Calculations on the reaction O-H* + Ru(tmm)(CO)3 → O-Ru(CO)3(tmm·H)* (Ru(tmm)(CO)3 = tricarbonyl(trimethylenemethane)ruthenium) at a full inhibitor layer of acetylacetone (enol) (bound by Hacac + OH* → C5H7O2* + H2O; 3.3 per nm²), less one molecule per cell, on OH-terminated amorphous HfO₂ (6.7 OH nm⁻²) (cell footprint 1.19 nm², gas pressure set to 10 Pa) with transition-state theory on HSE06-D3(BJ)//r²SCAN+rVV10 (remark: not checked against measurements; a higher saddle may lie on the way; an unconfirmed saddle; one patch of a glass that a learned potential made; with estimated vibrations) yield a lg(k/s⁻¹) for the reaction starting from the adsorbed state, 250 °C of -7.3. With r²SCAN+rVV10, we obtain for the reconstructed fluorinated monoclinic ZrO₂(-111) surface bearing F, after replacement of 0.8 O atoms per nm² with 2 F each (cell area 1.33 nm²) (remark: a rebuilt layer, which a real surface needn't reach; from a provisional projection) an average ICOHP of intact back bonds to F and O before modification, for surface Zr that bonds to 1 added F of -3.73 eV and a post-modification mean ICOHP of intact back-bonds to F and O at surface Zr sites with 1 added F of -3.82 eV. Calculations on Na replacing Ga in ordered Ga₀.₁₂₅Al₀.₈₇₅N [Cm, #8] (ordered alloy) with r²SCAN yield an unpaired electron count at charge -1 of 1 and an unpaired electron count at charge -2 of 0.0. With PBE0-D3(BJ) on r²SCAN+rVV10 geometries, we obtain for one NH3 molecule in densified amorphous SiO2 (at one cell's lowest site, centred 2.12 Å from the nearest atom of the undisturbed glass, closest contact N to Si 1.92 Å) (remark: not checked against measurements; the glass is a bond-switching model) a solution energy (relative to the free gas, negative if bound) of -0.61 eV.